First-principles data

1. isolated slab with 5 metal-atom layers built from bulk P21/c HfO2 in the (111) orientation, bare surfaces: PBEsol on r²SCAN+rVV10 geometries (remark: not checked against measurements) surface energy γ (mean of both faces) 1.4 J/m², excess energy over the monoclinic bulk crystal (space group P21/c) 425.0 meV per cation, abs. face-to-face vacuum-level offset 0.00 eV
2. isolated slab with 6 metal-atom layers built from bulk P21/c ZrO2 in the (010) orientation, HCl coverage of 1 per 27 Å² on each side: r²SCAN on r²SCAN+rVV10 geometries (remark: not checked against measurements) surface energy γ (mean of both faces, relative to the crystal and free HCl at 0 K) 0.7 J/m², energy with respect to the bulk monoclinic (P21/c) phase and isolated HCl at 0 K 200.5 meV per cation, [E(slab + n HCl) − E(bare slab) − n E(HCl)]/n -1.118 eV
3. unsupported w-GaN(10-10) film (P6_3mc, 4 cation layers), bare surfaces: PBEsol on r²SCAN+rVV10 geometries (remark: not checked against measurements) surface energy γ (mean of both faces) 1.8 J/m², formation energy E_f with respect to bulk wurtzite (P63mc) 455.4 meV per cation, abs. face-to-face vacuum-level offset 0.00 eV
4. Al3Ti in I4/mmm, (213) surface, outer planes as cut: Al/Al/Ti/Al at depths of 0.0/0.4/0.7/1.1 Å, axes: 3.8 × 3.8 × 8.6 Å: rev-vdW-DF2 (remark: not checked against measurements) surface energy γ (at mid-range chemical potentials) 1.7 J/m², surface energy γ (Al-poor limit) 1.8 J/m², surface energy γ (Al-rich limit) 1.7 J/m²
5. RuAl in No. 221, crystal surface cut parallel to the (5 4 -1) plane, unreconstructed (110) vicinal: DFT-PBEsol (remark: not checked against measurements) surface energy γ 2.7 J/m²
6. a free-standing (100) film of 5 cation layers cut from rock salt (Fm-3m) MgO, bare: one-shot HSE06 on r²SCAN+rVV10 orbitals and geometries (remark: not checked against measurements) surface energy γ (mean of both faces) 1.0 J/m², energy relative to the bulk rock salt (Fm-3m) phase 214.3 meV per cation
7. free-standing slab model of the anatase (I41/amd) TiO2 (001) surface containing 6 cation layers, 2×2 supercell, 3 H2O adsorbed on each surface per 57 Å² cell: LDA on r²SCAN+rVV10 geometries (remark: the same calculation in r2SCAN+rVV10 missed its lab check) surface energy γ (mean of both faces, relative to the crystal and free H2O at 0 K) 0.0 J/m², [E(slab + n H2O) − E(bare slab) − n E(H2O)]/n -1.556 eV
8. free-standing α-Al2O3(0001) thin film (corundum, R-3c, 8 cation layers), top and bottom surfaces each with 1 NH3 added per 20 Å², Miller indices of the 4.8 × 4.8 × 13.0 Å cell: r²SCAN+rVV10 (remark: not checked against measurements) surface energy γ (mean of both faces, relative to the crystal and free NH3 at 0 K) 1.0 J/m², energy above the bulk α polymorph (corundum, R-3c) plus free NH3 at 0 K 156.5 meV per cation, [E(slab + n NH3) − E(bare slab) − n E(NH3)]/n -1.371 eV
9. WSi2 in I4/mmm, (101) surface, outer planes as cut: W/Si/Si/W at depths of 0.0/1.0/2.0/3.0 Å, axes: 3.2 × 3.2 × 7.9 Å: RPBE//rev-vdW-DF2 (remark: not checked against measurements) surface energy γ (at mid-range chemical potentials) 3.7 J/m²
10. TaSi2 in No. 181, (10-10) face, outer planes as cut: Si2/Ta/Si2/Si at depths of 0.0/0.7/1.3/2.0 Å: RPBE//rev-vdW-DF2 (remark: not checked against measurements) surface energy γ (at mid-range chemical potentials) 2.1 J/m²
11. isolated slab with 6 metal-atom layers built from bulk P21/c Hf0.5Zr0.5O2 in the (001) orientation, Hf and Zr on alternating planes, each surface covered with 2 HCl per 27 Å² cell: r²SCAN+rVV10 (remark: not checked against measurements) surface energy γ (mean of both faces, relative to the crystal and free HCl at 0 K) -0.1 J/m², energy with respect to the bulk monoclinic (P21/c) phase and isolated HCl at 0 K -31.3 meV per cation, bulk energy of the parent phase with respect to monoclinic P21/c bulk 0.4 meV per cation, [E(slab + n HCl) − E(bare slab) − n E(HCl)]/n -1.693 eV
12. NiSi2 in Fm-3m, (311) surface, outer planes as cut: Si/Si/Ni/Si at depths of 0.0/0.8/1.2/1.6 Å: optB88-vdW//rev-vdW-DF2 (remark: not checked against measurements; in this method the crystal is unstable against its neighbouring phases) surface energy γ (at mid-range chemical potentials) 1.4 J/m²
13. free-standing (110) film of 14 cation layers cut from zinc blende (F-43m) ZnO, Miller indices referred to a 4.5 × 4.5 × 4.5 Å cell, clean surface: one-shot HSE06 on r²SCAN+rVV10 orbitals and geometries (remark: not checked against measurements) surface energy γ (mean of both faces) 1.0 J/m², formation energy E_f with respect to bulk wurtzite (P63mc) 156.1 meV per cation, energy of the crystal that it was cut from relative to the bulk wurtzite (P63mc) phase 22.6 meV per cation
14. Ir in No. 225, (223) face, unreconstructed (111) vicinal: DFT-PBEsol (remark: not checked against measurements) surface energy γ 3.0 J/m²
15. Pt2Si in No. 139, (213) face, outer planes as cut: Pt/Pt/Si/Pt at depths of 0.0/0.7/1.0/1.3 Å, axes: 4.0 × 4.0 × 6.0 Å: rev-vdW-DF2 (remark: not checked against measurements) surface energy γ (at mid-range chemical potentials) 2.0 J/m², surface energy γ (Si-poor limit) 1.9 J/m², surface energy γ (Si-rich limit) 2.2 J/m²
16. Ru in No. 194, (11-26) face, unreconstructed (0001) vicinal: RPBE on rescaled PBEsol geometries (remark: not checked against measurements) surface energy γ 2.9 J/m²
17. RhAl in No. 221, (100) face, outer planes as cut: Al/Rh/Al/Rh at depths of 0.0/1.5/3.0/4.5 Å: r²SCAN+rVV10//rev-vdW-DF2 (remark: not checked against measurements) surface energy γ (at mid-range chemical potentials) 3.1 J/m²
18. PtSi in No. 62, (101) face, outer planes as cut: Si/Si/Pt/Pt at depths of 0.0/0.7/0.8/0.9 Å, axes: 5.7 × 3.6 × 6.0 Å: rev-vdW-DF2 (remark: not checked against measurements) surface energy γ 1.5 J/m²
19. Cu in No. 225, (100) face, non-reconstructed: LDA on rescaled PBEsol geometries (remark: not checked against measurements) surface energy γ 2.0 J/m² [observed: surface energy 1.7 J/m² (single crystal, (100) face, 300 K)]
20. unsupported w-AlN(0001) film (P6_3mc, 6 cation layers), NH2⁻/H⁺ adsorbed on the positive/negative polar surface, 3 of each per 2×2 supercell of area 33 Å²: HSE06 on r²SCAN+rVV10 geometries (remark: not checked against measurements) surface energy γ (mean of both faces, relative to the crystal and free NH3 at 0 K) 0.6 J/m², energy with respect to bulk wurtzite (P63mc) and gas-phase NH3 at 0 K 106.4 meV per cation
21. NiSi in No. 62, (201) face, outer planes as cut: Si/Ni/Ni/Si at depths of 0.0/0.1/0.9/1.0 Å, axes: 5.2 × 3.4 × 5.6 Å: RPBE//rev-vdW-DF2 (remark: not checked against measurements) surface energy γ 1.9 J/m²
22. free-standing rutile (P42/mnm) SnO2(100) slab with 6 cation layers, lattice relaxed parallel to the surface, original as-cut areas, both faces bare: LDA on r²SCAN+rVV10 geometries (remark: not checked against measurements) surface energy γ (mean of both faces) 1.5 J/m², formation energy from the bulk rutile polymorph (P42/mnm) 467.2 meV per cation, abs. face-to-face vacuum-level offset 0.00 eV
23. Ni2Si in Pnma, (102) surface, outer planes as cut: Ni/Si/Si/Si at depths of 0.0/0.2/0.3/0.4 Å, axes: 5.0 × 3.7 × 7.0 Å: RPBE//rev-vdW-DF2 (remark: not checked against measurements) surface energy γ (at mid-range chemical potentials) 1.7 J/m²
24. NbSi2 in P6422, (10-11) surface, outer planes as cut: Si/Si/Si/NbSi at depths of 0.0/0.1/0.7/1.2 Å: optB88-vdW//rev-vdW-DF2 (remark: not checked against measurements) surface energy γ (at mid-range chemical potentials) 2.0 J/m²